{"formula": "P63mc InN(10-10) on Fd-3m C(100), fit 3", "xc": "HSE06", "remark": "this method missed its lab check", "valence offset (film less substrate) [eV]": -0.42, "conduction offset (film less substrate) [eV]": -5.03}
{"formula": "GdB₂ on top of Ge(110)", "xc": "r2SCAN with HSE06 band edges", "remark": "this method failed its lab check; 4f levels left out", "electron barrier [eV]": 0.54, "hole barrier [eV]": 0.11}
{"formula": "MoSi₂(001) covered by CoSi(100)", "xc": "r2SCAN+rVV10", "work of separation [J/m²]": 3.74, "shortest distance across [Å]": 2.17, "contact potential [eV]": 0.03}
{"formula": "MgB₂(0001) covered by Ta₄AlC₃(0001)", "xc": "r2SCAN+rVV10", "work of separation [J/m²]": 7.69, "shortest distance across [Å]": 2.46, "contact potential [eV]": -1.09}
{"formula": "Cl as an interstitial at the interface of GaAs on Ge(110)", "case": "1.46×10¹⁴ per cm²", "xc": "HSE06", "energy relative to the main interface site (as an interstitial, in the interior of Ge) [eV]": 0.39, "energy relative to the main interface site (as an interstitial, in the interface) [eV]": 0.00}
{"formula": "YIn₃ on top of 6H-SiC(0001)", "xc": "r2SCAN with HSE06 band edges", "remark": "this method failed its lab check", "electron barrier [eV]": 0.94, "hole barrier [eV]": 1.97}
{"formula": "a-MgSiO₃/Ge₇Sn", "xc": "r2SCAN", "remark": "a learned potential made the glass; this method failed its lab check", "insulator density [g/cm³]": 2.592, "insulator's optical permittivity": 2.401}
{"formula": "Pmc21 AlInN2(100) [wurtzite (11-20)] on Pbca ZnSb(100)", "xc": "r2SCAN+rVV10", "work of separation [J/m²]": 1.49, "shortest distance across [Å]": 1.96, "interface dipole [eV]": -1.14}
{"formula": "TiNi₃ on top of ZnTe(001)", "xc": "r2SCAN", "interface energy [J/m²]": 1.23}
{"formula": "Ti₃InN(110) contact on RuAl₂(001)", "xc": "r2SCAN+rVV10 with HSE06 band edges", "remark": "this method failed a lab check: a barrier's change between two metals on one substrate", "electron barrier [eV]": 0.84, "hole barrier [eV]": -0.25}
{"formula": "substitutional Si on the Al or Ga site at the Al₀.₂₅Ga₀.₇₅N/GaN(0001) heterointerface", "case": "2.85×10¹⁴ per cm²", "xc": "HSE06", "energy relative to the main interface site (in place of Ga, in the interior of GaN) [eV]": -0.04, "energy relative to the main interface site (in place of Ga, in the third atomic layer of GaN) [eV]": 0.00, "energy relative to the main interface site (in place of Al, in the second atomic layer of Al0.25Ga0.75N) [eV]": 0.01, "energy relative to the main interface site (in place of Al, in the interior of Al0.25Ga0.75N) [eV]": -0.01}
{"formula": "SrGe on top of α-Ga₂O₃(0001)", "xc": "r2SCAN with HSE06 band edges", "remark": "this method failed its lab check", "electron barrier [eV]": 0.15, "hole barrier [eV]": 4.47}